Within r2SCAN, the (010) surface plane of V-Cr compound V<sub>4</sub>Cr<sub>3</sub> (Cm) (7.2 Å film) is found to have a surface energy σ of 3.3 J/m².

The (10-10) surface of RuCu2Al6 (P-3m1) (10.5 Å film) was studied in PBEsol, where its surface energy σ equals 1.7 J/m².

Within PBEsol, the (001) surface plane of Fe-Ir compound Fe<sub>2</sub>Ir (Cmcm) (6.0 Å film) (remark: not the ground state; doubtful) is found to have a surface energy σ of 2.8 J/m².

The (010) surface of Pt6Ge3Si (Amm2) (7.0 Å film) was studied in r2SCAN, where its surface energy σ equals 1.2 J/m².

The (001) surface plane of V-Rh compound VRh (P2/m) (6.5 Å film) was studied in PET-OMat-S (machine-learned potential), where its surface energy σ equals 2.2 J/m².

The (110) surface plane of Y-Sc-Pd compound YScPd<sub>2</sub> (Fm-3m) (9.5 Å film) was studied in vdW-DF3-opt1 (remark: doubtful: it includes the strain energy of another functional's geometry), where its surface energy σ equals 1.2 J/m².

Within vdW-DF2, an ordered Mg<sub>0.25</sub>Zn<sub>0.75</sub>O(100) slab (Cmcm) (7.8 Å film) (remark: doubtful: it includes the strain energy of another functional's geometry) is found to have a surface energy σ of 2.5 J/m².

The (11-20) surface of CoNi3 (P-6m2) (6.1 Å film) was studied in HSE06 (remark: doubtful: it includes the strain energy of another functional's geometry), where its surface energy σ equals 1.5 J/m².

The (11-20) surface plane of TaSnSe<sub>2</sub> (tantalum tin selenide) (P-6m2) (6.8 Å film) was studied in r2SCAN, where its surface energy σ equals 0.8 J/m².

Within MACE-MPA-0 (machine-learned potential), the (110) surface of V3Ir (Fm-3m) (8.4 Å film) is found to have a surface energy σ of 2.5 J/m².

Within LDA, a SnSi<sub>8</sub>C(11-20) slab (R3m) (3.8 Å film) (remark: doubtful: it includes the strain energy of another functional's geometry) is found to have a surface energy σ of 0.8 J/m².

a Ca<sub>2</sub>AlGeAs(010) slab (P2<sub>1</sub>/m) (8.5 Å film) was studied in PBEsol, where its surface energy σ equals 0.9 J/m².